DFT results

Calculations on a 4-layer stack of H-MoTe2 in AbA BcB CaC AbA stacking (sites labeled bottom to top, uppercase for anions, carriers induced equally by top and bottom gates, Fermi-Dirac occupations at 300 K, frozen geometry) with rev-vdW-DF2 (remark: not checked against measurements; rough if the carriers fill a light pocket) yield a Fermi level relative to the valence band maximum at a hole density of 3×10¹³ cm⁻² of 4 meV, a Fermi level relative to the valence band maximum at a hole density of 1×10¹³ cm⁻² of 29 meV, a Fermi level relative to the valence band maximum at a hole density of 0.3×10¹³ cm⁻² of 62 meV, an EF − E_CBM at an electron doping of 0.3×10¹³ cm⁻² of -74 meV, an EF − E_CBM at an electron doping of 1×10¹³ cm⁻² of -41 meV and an EF − E_CBM at an electron doping of 3×10¹³ cm⁻² of -7 meV.
Calculations on a Janus WSSe homobilayer with atomic sequence S-W-Se-Se-W-S and stacking sequence AbA BcB from bottom to top (sites labeled bottom to top, uppercase for anions, carriers induced equally by top and bottom gates, Fermi-Dirac occupations at 300 K, frozen geometry) with r2SCAN+rVV10 (remark: not checked against measurements; rough if the carriers fill a light pocket) yield a Fermi level relative to the valence band maximum at a hole density of 3×10¹³ cm⁻² of -53 meV, a Fermi level relative to the valence band maximum at a hole density of 1×10¹³ cm⁻² of -1 meV, a Fermi level relative to the valence band maximum at a hole density of 0.3×10¹³ cm⁻² of 37 meV, an EF − E_CBM at an electron doping of 0.3×10¹³ cm⁻² of -74 meV, an EF − E_CBM at an electron doping of 1×10¹³ cm⁻² of -41 meV and an EF − E_CBM at an electron doping of 3×10¹³ cm⁻² of -7 meV.